Computed values

compound & symmetry & theory & computed band gap [eV] \\
\hline
Pd3Au3Ag3In4Sn2 & R3 & DFT-PBEsol & 0.0 \\